the (31-41) twin boundary in hcp Os by r2SCAN -> shortest Os-Os distance 2.47 Å